BaCd2CoF8 in P2/m by r²SCAN+U → energy above hull (E_hull) 94 meV/atom, density 5.30 g/cm³
RbGaCr2O8 in C2/m by DFT (r2SCAN) → C11 48.7 GPa, C12 25.9 GPa, C13 7.6 GPa, C22 136 GPa, C23 25.9 GPa, C33 47.0 GPa
La2GaSi3 in #25 by DFT (r2SCAN) → real relative permittivity (n² − k²) at 633 nm -7.2, imaginary permittivity ε″ at 633 nm 13
SrPdRhO6 in #149 by hybrid DFT (HSE06) → calculated Eg^dir 1.26 eV